First-principles data

Compound  Symmetry  System  Method  Result
Ba3Cu4Sb4  C2/m  -  PBEsol  volume 25.6 Å³ per atom
tetragonal Y2Ni4ZnAs3  P-4m2  neutral Y vacancy defect, periodic cell with 30 atoms  PBEsol  N(E) within ~0.4 eV of EF 0.595 states/eV per atom
Ti2Sn  P63/mmc  -  SG4  N(E) within ~0.4 eV of EF 0.941 states/eV per atom
hexagonal YTiPt  P-62m  -  rVV10+SOC  volume 21.0 Å³ per atom
monoclinic Ga6As5Sb  Pm  Al replacing Ga (site 2 of 6), site fraction 1/24  HSE06  calculated largest gap near EF 0.790 eV; calculated gap between the highest occupied and lowest unoccupied levels 0.790 eV
monoclinic AgSeO3  P21/m  -  HSE06+D3(BJ)  calculated VBM–CBM gap 0.00 eV
orthorhombic ZnGeN2  -  Au replacing Zn, site fraction 1/8  BLYP  cell spin magnetic moment 0.995 μB; largest local spin magnetic moment μ_spin 0.335 μB
monoclinic CsKIn2I4  P2/m  neutral In vacancy defect (site 2 of 2), 32-atom simulation cell, with respect to the elemental phases  r²SCAN+rVV10  E_form 1.01 eV